When Hg substituting for Tl in RbTlI2 in R3m (1 in 7) is calculated with optB86b-vdW (remark: doubtful: it includes the strain energy of another functional's geometry), the substitution energy is 1.61 eV.
We ran PBEsol on the point defect Mo_V in NaCaVO4 in Cmcm (1 in every 4 substituted) and found that its substitution energy is 3.12 eV.
When a (100)-oriented surface of Pd4Au3Sn in I4/mmm (10.4 Å thin film) is calculated with PBEsol, the work function is 4.95 eV.
When CsPdBr3 in C2/m is calculated with PBEsol, the volume is 35.8 Å³/atom.
We ran r2SCAN on a neutral Cu vacancy (next to 4 Cu, 4 Mg and 4 Pd) in Mg2Pd3Cu3 in Pmmm (32-atom cell, from the pure elements) and found that its formation energy is 0.90 eV.
When a (010)-oriented surface of Sc2InN3 in Pmmn (4.5 Å thin film) is calculated with HSEsol, the theoretical smallest direct gap is 2.679 eV.
We ran PBEsol+D3 on the neutral point defect V_S (site 1 of 3) in Zn6S5Se in C222 (24-atom simulation cell, with respect to the elemental phases) (remark: doubtful: it includes the strain energy of another functional's geometry) and found that its formation energy is 5.07 eV.
We ran r2SCAN on the neutral point defect Pd_W in WPd2 in I4/mmm (supercell of 27 atoms) and found that its mean outward shift of the defect site's first shell of neighbours is 0.019 Å and its largest shift of a host atom is 0.042 Å.